Computed values

Ti₂VO₄(211) surface (Fdd2, orthorhombic); r2SCAN+U+rVV10; surface energy: 1.84 J/m²